Calculated properties

Formula; System; Method; Remark; Minimum Mg–Mg distance within the cluster [Å]; min. distance to a surface fluorine atom [Å]; Hirshfeld-partitioned net spin moment on the supported cluster [μ_B]; Cluster/support interaction energy with the isolated cluster kept at its adsorbed geometry (positive for attraction) [eV]
a 2-atom Mg cluster on TiN(111), with a full layer of F in the places of the next N; lowest heaped or upright form; r²SCAN+rVV10; an idealized termination; 2.98; 2.05; 0.9; 0.88